Calculated properties

crystal & space group & system & functional & remark & top optical phonon [cm-1] \\
\hline
Br6 Nb1 Rb2 & C2/m, #12 & - & MACE-MPA-0 (machine-learned potential) & without LO-TO splitting & 207 \\
Ru1 Si2 Ti2 & P4/mbm, #127 & - & PET-OMAD-S (machine-learned potential) & without LO-TO splitting & 474 \\
Ca2 In3 Mg1 Ni4 & P$\bar{4}$m2, #115 & - & SevenNet-0 (machine-learned potential) & doubtful: it relaxed to a cell whose proportions differ from the given one's by over 8%; without LO-TO splitting & 256 \\
C$_{10}$H$_{10}$Br$_2$N$_2$ & P$\bar{1}$, #2 & at 1 GPa & r2SCAN+D3(BJ) & without LO-TO splitting & 3232 \\
Fe3CoPt2Ni2 & Pmmm & - & EAM (force field) & without LO-TO splitting & 278 \\
Ga6 S3 Se2 Te1 & P3m1, #156 & - & PET-OMat-S+D3(BJ) (machine-learned potential) & without LO-TO splitting & 328 \\
CdZn4S2Se3 & Imm2 & - & Stillinger-Weber (force field) & without LO-TO splitting & 438 \\
PbCd4Se5 & R3m & - & PET-OMat-S (machine-learned potential) & without LO-TO splitting & 182 \\